{"formula": "Ag3Sn(100) [Pmmn]/AlInN2(100) [Pmc21] [wurtzite (11-20)] interface", "xc": "r²SCAN+rVV10", "shortest distance across [Å]": 2.18, "interface dipole [eV]": 0.507}
{"formula": "Ta2Ni9Be", "sg": "P4/mmm", "xc": "r²SCAN", "volume [Å³ per atom]": 11.3}
{"formula": "Mo2C(111) covered by CuAu(101)", "xc": "r²SCAN+rVV10", "work of separation [J/m²]": 2.98, "work of adhesion (at most twice the metal's surface energy) [J/m²]": 2.81, "contact angle [degrees]": 0, "spacing [Å]": 1.40}
{"formula": "SnSe on PtTeS", "xc": "r²SCAN+rVV10", "remark": "unreliable, as it has next to no gap", "binding energy [meV/Å²]": 25.4, "spacing [Å]": 2.96, "interface dipole [eV]": -0.889}
{"formula": "ZrRhGe (zirconium rhodium germanide)", "sg": "Pnma", "xc": "r²SCAN", "formation energy [eV per atom]": -1.00}
{"formula": "Hf2TiN3 (hafnium titanium nitride)", "sg": "P-3m1", "xc": "r²SCAN", "bulk modulus [GPa]": 275}
{"formula": "SrSiO3(11-1) [C2/c] contacted by SrAg5(10-10) [P6/mmm]", "xc": "r²SCAN+rVV10 with HSE06 band edges", "remark": "this method failed a lab check: a barrier's change between two metals on one substrate", "electron barrier [eV]": 1.14, "hole barrier [eV]": 5.32}
{"formula": "Ca2Nb2O7(110) [Fd-3m]/NbRuSb(110) [F-43m] interface", "xc": "r²SCAN+rVV10", "work of separation [J/m²]": 1.06, "shortest distance across [Å]": 1.94}
{"formula": "NdCd(110) [Pm-3m]/Au(111) [Fm-3m] interface, fit 2", "xc": "r²SCAN+rVV10", "work of separation [J/m²]": 2.75, "shortest distance across [Å]": 2.76, "contact potential [eV]": -1.76}
{"formula": "intermetallic CoBe3", "sg": "I4/mmm", "xc": "r²SCAN+rVV10", "volume [Å³ per atom]": 8.3}
{"formula": "corundum-structured Ga2O3(0001) covered by Pt(111)", "xc": "r²SCAN+rVV10", "remark": "this method failed a lab check: a work of adhesion's change between two substrates", "work of separation [J/m²]": 1.25, "work of adhesion (at most twice the metal's surface energy) [J/m²]": 1.25, "contact angle [degrees]": 114}
{"formula": "MoO2(001) [P42/mnm]/Nb5Si3(100) [I4/mcm] interface, fit 3", "xc": "r²SCAN+rVV10", "work of separation [J/m²]": 2.97, "shortest distance across [Å]": 1.98, "contact potential [eV]": 0.925}